Calculated properties

PBEsol + Landauer transport predicts that the L12 Al<sub>3</sub>Sc Σ5 (310)[001] symmetric tilt boundary with Mo replacing Al (1.89 solute atoms/nm²) (remark: the same calculation in r2SCAN missed its lab check on pure metals' clean boundaries; may not be converged) has an excess specific resistance relative to the clean boundary of -0.030 fΩ m², an area-specific resistance of 1.73 fΩ m², a ⟨R⟩, average electron reflection probability of 50.1 % and a G/A (Landauer) of 0.2897 ×10¹⁵ S/m². r2SCAN molecular dynamics gives the Sb PKA in GaSb (gallium(III) antimonide) in F-43m (E<sub>recoil</sub> = 13.1 eV, single run, T = 0 K, N = 144 atoms, CN = 4 (Ga), PKA direction [0.75 0.4 1], 54° off the PKA→Ga bond vector, impact parameter b = 1.4 Å to Sb 4.1 Å ahead) an instantaneous KE of the primary recoil (t = 7.68 fs) of 12.63 eV, an instantaneous KE of the primary recoil (t = 10.19 fs) of 12.32 eV, an instantaneous KE of the primary recoil (t = 15.32 fs) of 11.58 eV, an instantaneous KE of the primary recoil (t = 23.34 fs) of 10.44 eV, an instantaneous KE of the primary recoil (t = 34.66 fs) of 9.26 eV and an instantaneous KE of the primary recoil (t = 53.19 fs) of 6.86 eV.